Calculations on a neutral C vacancy defect (next to 3 Mo and 1 W) in C4MoSiW2 (P3m1) (periodic cell with 32 atoms) with SCAN+rVV10 yield a density of electronic states g(E) within roughly 0.4 eV on either side of the Fermi level of 0.469 states/eV per atom.

Calculations on a neutral Y-on-Bi antisite in BiGeY (Cmcm) (30-atom host supercell, chemical potentials taken from the elemental phases) with HSE06 (remark: doubtful: it includes the strain energy of another functional's geometry) yield a defect formation enthalpy ΔHf of 0.0 eV.

With RPA@PBEsol, we obtain for TiMnCo2 (P4/mmm) (remark: doubtful: it includes the strain energy of another functional's geometry) a ΔE_mix vs. Pm-3m TiCo and Pm-3m MnCo of -87.44 meV per atom.

Calculations on AgAl2SiSr (Imm2) with PET-MAD-S 1.6 (machine-learned potential) yield a lowest zone-center optical phonon frequency (negative if imaginary) of 68.57 cm^-1.

With PBEsol, we obtain for FO4PV (C2/c) a largest local spin magnetic moment μ_spin of 0.838 μ_B.

Calculations on Hf2Se7Te3Zr3 (P1) with r2SCAN+D3(BJ) yield a density of electronic states g(E) within roughly 0.4 eV on either side of the Fermi level of 0.147 states/eV per atom.

With PBEsol, we obtain for the (11-20) surface of TlMnAsI6 (P312) (14.6 Å film) an average nearest-neighbor distance of 2.792 Å, a z_max − z_min of the slab's atomic positions of 13.99 Å and a min. internuclear distance of 2.632 Å.

With HSE06, we obtain for the (110) surface plane of La2Mg5Y (I4/mmm) (slab thickness = 12.9 Å) a density of electronic states g(E) within roughly 0.2 eV on either side of the Fermi level of 0.773 states/eV per atom.